Li2VO2(PO4) in Pna2_1 was studied in r2SCAN (remark: signs depend on the cell's orientation), where its r42 equals 2.37 pm/V, its r23 equals 2.09 pm/V, its r13 equals -1.78 pm/V, its r51 equals -1.71 pm/V and its r33 equals 0.96 pm/V.
Within r2SCAN, Na5Nd4Ge4O16F in I-4 (remark: signs depend on the cell's orientation) is found to have a r63 of 0.63 pm/V, a r41 of 0.26 pm/V, a r13 of -0.25 pm/V and a r51 of 0.23 pm/V.
Within r2SCAN, LAMOX in P1 (remark: signs depend on the cell's orientation) is found to have a r33 of 1.03 pm/V, a r62 of -1.02 pm/V, a r53 of -0.71 pm/V, a r32 of -0.58 pm/V, a r61 of 0.52 pm/V and a r51 of 0.06 pm/V.
Y4Al4O11 in P1 was studied in r2SCAN (remark: signs depend on the cell's orientation), where its r32 equals 0.68 pm/V, its r63 equals -0.64 pm/V, its r52 equals -0.62 pm/V, its r42 equals -0.47 pm/V, its r53 equals -0.42 pm/V and its r41 equals -0.41 pm/V.
Within r2SCAN and r2SCAN+rVV10, SnSb2Se5 in P1 (remark: signs depend on the cell's orientation) is found to have a r23 of 9.01 pm/V, a r33 of 7.84 pm/V, a r42 of 5.76 pm/V, a r11 of -2.68 pm/V, a r21 of 2.66 pm/V and a r43 of 2.58 pm/V.
Within r2SCAN, AgMgPO4 in I-4 (remark: signs depend on the cell's orientation) is found to have a r13 of 3.08 pm/V, a r51 of 2.32 pm/V, a r63 of -0.66 pm/V and a r41 of -0.53 pm/V.
Within r2SCAN, CsNdP4O12 in P21 (remark: signs depend on the cell's orientation) is found to have a r61 of -0.01 pm/V and a r52 of 0.00 pm/V.
K3LiP2O7 in C222_1 was studied in r2SCAN (remark: signs depend on the cell's orientation), where its r41 equals 0.28 pm/V, its r52 equals -0.19 pm/V and its r63 equals 0.15 pm/V.
Within r2SCAN, AgZn2BO4 in I-42m (remark: signs depend on the cell's orientation) is found to have a r63 of -2.22 pm/V and a r41 of -2.05 pm/V.
Within r2SCAN, Ag2ZnSiS4 in Pmn21 (remark: signs depend on the cell's orientation) is found to have a r33 of -2.72 pm/V, a r23 of 1.58 pm/V, a r42 of 1.23 pm/V, a r51 of 1.22 pm/V and a r13 of 0.68 pm/V.
Within r2SCAN, InAlN2 in I-42d (remark: signs depend on the cell's orientation) is found to have a r41 of 0.76 pm/V and a r63 of 0.65 pm/V.
Within r2SCAN and r2SCAN+rVV10, BaSrSeS in R3m (remark: signs depend on the cell's orientation) is found to have a r51 of 0.15 pm/V, a r13 of 0.09 pm/V, a r22 of -0.05 pm/V and a r33 of -0.02 pm/V.
Within r2SCAN, Na3La2(BO3)3 in Amm2 (remark: signs depend on the cell's orientation) is found to have a r33 of -2.53 pm/V, a r51 of 1.94 pm/V, a r13 of 1.62 pm/V, a r23 of 1.19 pm/V and a r42 of 0.32 pm/V.
γ-triphosphorus pentanitride in Imm2 was studied in r2SCAN (remark: signs depend on the cell's orientation), where its r33 equals 2.10 pm/V, its r23 equals 1.90 pm/V, its r42 equals 1.74 pm/V, its r51 equals -0.58 pm/V and its r13 equals 0.54 pm/V.
Ba3B6O11F2 in P2_1 was studied in r2SCAN (remark: signs depend on the cell's orientation), where its r22 equals -1.34 pm/V, its r61 equals 0.77 pm/V, its r12 equals 0.58 pm/V, its r32 equals 0.51 pm/V, its r63 equals 0.50 pm/V and its r41 equals 0.40 pm/V.
Within r2SCAN, lithium fluoroborate in P3_121 (remark: signs depend on the cell's orientation) is found to have a r41 of 0.06 pm/V and a r11 of -0.05 pm/V.
MgGaAlO4 in P4122 was studied in r2SCAN (remark: signs depend on the cell's orientation), where its r41 equals 0.03 pm/V.
Within r2SCAN, YAl3N4 in Cm (remark: signs depend on the cell's orientation) is found to have a r62 of 0.35 pm/V, a r21 of 0.31 pm/V, a r13 of -0.25 pm/V and a r51 of -0.11 pm/V.
Cu2InGaS4 in I-4 was studied in r2SCAN (remark: signs depend on the cell's orientation), where its r41 equals 1.70 pm/V, its r63 equals 1.64 pm/V, its r51 equals 1.33 pm/V and its r13 equals 1.24 pm/V.
Within r2SCAN, potassium hexafluorotitanate(IV) in P6_3mc (remark: signs depend on the cell's orientation) is found to have a r13 of -0.62 pm/V, a r51 of 0.23 pm/V and a r33 of -0.17 pm/V.
CaCu2SiSe4 in I-42m was studied in r2SCAN (remark: signs depend on the cell's orientation), where its r41 equals 2.68 pm/V and its r63 equals 1.31 pm/V.
Within r2SCAN and r2SCAN+rVV10, MgCdSe2 in Cm (remark: signs depend on the cell's orientation) is found to have a r11 of 2.58 pm/V, a r42 of -2.13 pm/V, a r23 of -2.05 pm/V, a r31 of -1.29 pm/V, a r53 of -1.24 pm/V and a r62 of -1.07 pm/V.
ScInTe3 in Cmc2_1 was studied in r2SCAN and r2SCAN+rVV10 (remark: signs depend on the cell's orientation), where its r33 equals 3.65 pm/V, its r51 equals -3.60 pm/V, its r23 equals -3.36 pm/V, its r13 equals -2.30 pm/V and its r42 equals -1.91 pm/V.
SrAg2SiSe3S in P1 was studied in r2SCAN and r2SCAN+rVV10 (remark: signs depend on the cell's orientation), where its r11 equals -1.93 pm/V, its r43 equals 1.62 pm/V, its r22 equals -1.59 pm/V, its r32 equals 1.53 pm/V, its r53 equals 1.09 pm/V and its r21 equals 0.97 pm/V.
BeCN2 in Cm was studied in r2SCAN and r2SCAN+rVV10 (remark: signs depend on the cell's orientation), where its r42 equals -4.94 pm/V, its r23 equals -4.19 pm/V, its r33 equals 3.23 pm/V, its r11 equals -2.62 pm/V, its r62 equals 1.76 pm/V and its r21 equals 1.11 pm/V.
Zn4P6N12Te in I-43m was studied in r2SCAN (remark: signs depend on the cell's orientation), where its r41 equals -0.77 pm/V.
Hf3ZrO8 in P1 was studied in r2SCAN (remark: signs depend on the cell's orientation), where its r32 equals -7.11 pm/V, its r22 equals 6.75 pm/V, its r12 equals -2.41 pm/V, its r43 equals -1.93 pm/V, its r61 equals -1.22 pm/V and its r33 equals -0.27 pm/V.
TaRuSb in F-43m was studied in r2SCAN (remark: signs depend on the cell's orientation), where its r41 equals -1.53 pm/V.
Within r2SCAN and r2SCAN+rVV10, InAl2As3 in Cc (remark: signs depend on the cell's orientation) is found to have a r33 of -2.00 pm/V, a r21 of -1.42 pm/V, a r62 of -1.36 pm/V, a r11 of 1.28 pm/V, a r23 of 0.97 pm/V and a r42 of 0.96 pm/V.
Within r2SCAN, Ca4Ti4GeSi3O20 in P1 (remark: signs depend on the cell's orientation) is found to have a r22 of -31.2 pm/V, a r21 of 15.8 pm/V, a r62 of 11.9 pm/V, a r12 of -11.2 pm/V, a r61 of -6.57 pm/V and a r11 of 6.40 pm/V.
AgGaSeS in Cc was studied in r2SCAN (remark: signs depend on the cell's orientation), where its r11 equals -0.30 pm/V, its r21 equals 0.19 pm/V, its r62 equals 0.18 pm/V and its r33 equals -0.11 pm/V.
Within r2SCAN, Zn2SeS in P-4m2 (remark: signs depend on the cell's orientation) is found to have a r51 of -2.09 pm/V and a r13 of -2.08 pm/V.